Crystal; Symmetry; System; Functional; Remark; Result
wurtzite AlN; No. 186; C at an interstitial site, defects of charge +2 at 1 × 10²⁰ cm⁻³, no scattering by free electrons or holes; HSE06 (partly with r2SCAN force constants) + T-matrix and Boltzmann transport; "the same calculation in r2SCAN missed its lab check on dopants that give free carriers; the defect's scattering is probably a little low; from a small supercell, whose images affect the defect strongly; rough, as a distortion around the defect is nearly unstable"; "lattice thermal conductivity at 300 K (perpendicular to c) 99.7 W/(m K); lattice thermal conductivity at 300 K (along c) 105 W/(m K)"
zinc-blende GaP; -; Zr replacing Ga, defect charge +1, carrier-phonon scattering not included; PBEsol (partly with r2SCAN force constants) + T-matrix and Boltzmann transport; "the same calculation in r2SCAN missed its lab check on dopants that give free carriers; the defect's scattering is probably a little low; from a small supercell, whose images affect the defect strongly"; "lattice thermal conductivity at 300 K (1e17 defects/cm³) 96.1 W/(m K); lattice thermal conductivity at 300 K (1e18 defects/cm³) 90.1 W/(m K); lattice thermal conductivity at 300 K (1e19 defects/cm³) 65.6 W/(m K); lattice thermal conductivity at 300 K (1e20 defects/cm³) 33.6 W/(m K); lattice thermal conductivity at 300 K (1e21 defects/cm³) 13.5 W/(m K)"
β-Si3N4; -; vacancy on the Si sublattice, defects of charge -4 at 1 × 10²⁰ cm⁻³, no scattering by free electrons or holes; PBEsol (partly with r2SCAN force constants) + T-matrix and Boltzmann transport; "the same calculation in r2SCAN missed its lab check on dopants that give free carriers; the defect's scattering is probably a little low; this method makes the pure crystal's conductivity far too high; a lower structure may have been missed; this charge state may not be the stable one"; "lattice thermal conductivity at 300 K (perpendicular to c) 52.5 W/(m K); lattice thermal conductivity at 300 K (along c) 90.2 W/(m K)"
4H-SiC; P63mc; Au on C's site, 4H polytype, hexagonal (h) C site, charge +3, no free-carrier scattering, 1e20 defects/cm³, averaged over directions; HSE06 (partly with r2SCAN force constants) + T-matrix and Boltzmann transport; "the same calculation in r2SCAN missed its lab check on dopants that give free carriers; the defect's scattering is probably a little low; from a small supercell, whose images affect the defect strongly"; lattice thermal conductivity at 300 K (with only the defect's force-constant change) 211 W/(m K)